Simulation summary

Within DFT-PBEsol, boron substituting for nitrogen (site 2 of 2) in Ta5CN4 in P-6m2 (1 in 16) is found to have a ΔE_sub of 3.26 eV.
A 2D sheet of BaBi2O4 in R-3m (3 layers) was studied in HSE06+D3, where its EA equals 1.68 eV.
Within DFT-r2SCAN, cobalt substituting for iridium in IrB in Cmcm (1 in 16) is found to have an a-axis length of 3.982 Å, a b-axis lattice constant of 5.836 Å, a c of 3.899 Å, a mean dopant–neighbour distance over the 5 closest atoms of 2.066 Å and a volumetric strain based on volume per atom of -1.465 %.
Within DFT-HSE06, a (100)-oriented TaZn8 surface in I4/mmm (8.2 Å film) is found to have an electronic density of states near the Fermi level (within about 0.2 eV) of 0.358 states/eV per atom.
Within DFT-r2SCAN, a 2D sheet of rhombohedral CrCl3 (2 layers) is found to have an EA of 4.93 eV.
a (110)-oriented MgAuIn surface in F-43m (4.5 Å film) was studied in r2SCAN+SOC, where its electronic density of states near the Fermi level (within about 0.2 eV) equals 0.647 states/eV per atom.
Within DFT-PBEsol, EuCuGa3 in I4mm (remark: not the ground state) is found to have a net spin moment of 1.36 μB/atom.
a (100)-oriented ZrNi2Al5 surface in I4/mmm (8.0 Å film) was studied in DFT-r2SCAN, where its work function φ equals 4.43 eV.
a (11-20)-oriented ordered In0.75Ga0.25Te surface in R-3m (4.3 Å film) was studied in HISS, where its EA equals 4.59 eV.
HfSeH2 in R3m was studied in r2SCAN0, where its calculated band-gap energy equals 1.84 eV.
Neutral antisite copper on the indium sublattice in Heusler TiCu2In in Fm-3m (32-atom cell) was studied in DFT-r2SCAN, where its mean outward NN displacement Δr around the defect equals -0.148 Å and its displacement d_max of the most displaced host atom equals 0.148 Å.
Within vdW-DF-cx, the (100) surface of Pt5In in C2/m (9.2 Å film) is found to have a work function φ of 5.46 eV.
ordered Ta0.5Nb0.5Ru2Co in Pmm2 was studied in TM, where its electronic density of states near the Fermi level (within about 0.4 eV) equals 1.093 states/eV per atom.
Within DFT-r2SCAN, a (10-10)-oriented Sc2ZrN3 surface in P-3m1 (5.5 Å film) is found to have a mean distance to the closest neighbouring atom of 2.045 Å, a height difference between the highest and lowest nuclei in the film of 4.157 Å and a shortest interatomic distance d_min of 2.009 Å.
Within DFT-PBEsol, YCuIn in P-62m is found to have an electronic density of states near the Fermi level (within about 0.4 eV) of 0.512 states/eV per atom.
Within DFT-r2SCAN, LaNiSiN in P4/nmm is found to have an a-axis length of 3.827 Å, a c of 8.325 Å, a density of 6.528 g/cc, a mean distance to the closest neighbouring atom of 2.078 Å and a shortest interatomic distance d_min of 1.770 Å.
Within MVS, a neutral Sb vacancy (site 1 of 2) in B7P4AsSb2 in Cm (28-atom cell) is found to have a total spin moment per cell of 1 Bohr magnetons and a highest spin moment of any atom of 0.155 Bohr magnetons.
Within PET-OMat-S+D3(BJ) (machine-learned potential), ordered Ba0.5Sr1.5ZrS2Te2 in Amm2 is found to have an E_f of -1.72 eV atom⁻¹.
Within DFT-HSE06, a (010)-oriented Ti2V3Si4 surface in P21/c (12.8 Å film) is found to have a calculated band-gap energy of 0.00 eV.
Cu2GeTe3 in Cm was studied in DFT-r2SCAN, where its a-axis length equals 7.315 Å, its b-axis lattice constant equals 12.65 Å and its c equals 4.289 Å.
a (11-20)-oriented RbCeSe2 surface in R-3m (4.3 Å film) was studied in MS1, where its surface energy per unit area equals 0.43 J m⁻².
Within DFT-HSE06, thortveitite-type Sc2Ge2O7 in C2/m is found to have a calculated largest spacing between adjacent energy levels near the Fermi level of 6.360 eV and a calculated E_gap (HOMO-LUMO) of 6.360 eV.
Within PBEsol+DMFT, LaFeRuGe2 in I-4m2 is found to have a largest screened d-shell local moment in the paramagnetic phase of 0.601 Bohr magnetons and a largest equal-time local magnetic moment of any d shell of 1.870 Bohr magnetons.
Within DFT-r2SCAN, chlorine substituting for nitrogen in Hf2Zr2CN in Cmmm (1 in 4) is found to have an a-axis length of 7.687 Å, a b-axis lattice constant of 7.787 Å, a c of 3.358 Å, a mean dopant–neighbour distance over the 6 closest atoms of 2.444 Å and a volumetric strain based on volume per atom of 3.282 %.